Simulation summary

formula; space group; case; functional; result
PbSiC2; P63mc; -; PBE+D3(BJ); m_h* (harmonic average over directions) 0.261 m₀
TaSeS; R3m, rhombohedral; (2,2) superlattice; rev-vdW-DF2; DOS near E_F (about ±0.4 eV) 0.542 states/eV per atom
CoO2; -; sheet, two layers, turned 180°, O over O; LDA; magnetization M 0.27 Bohr magnetons per atom
InS; -; sheet, two layers, parallel, S over S; LDA; electron affinity (EA) 5.01 eV